Simulation summary

K3TaSeTe3 (space group R3m), neutral Te on the Ta site (TeTa), 32-atom cell, from the pure elements
functional: MACE-MPA-0 (machine-learned potential)
formation energy: 2.02 eV

LaTi2Ir2 intermetallic (space group I4/mmm), neutral missing Ir atom (VIr), 25-atom cell, from the pure elements
functional: PET-OMat-S (machine-learned potential)
formation energy: 3.77 eV

Zn3SSe2 (space group Cm), neutral S on the Se site (SSe) (site 3 of 4), 36-atom cell, from the pure elements
functional: r2SCAN+D3(BJ)
formation energy: -0.37 eV

PdSe6Br2 (space group P-1), neutral missing Br atom (VBr), 27-atom cell, from the pure elements
functional: mBEEF
remark: doubtful: it includes the strain energy of another functional's geometry
formation energy: 1.83 eV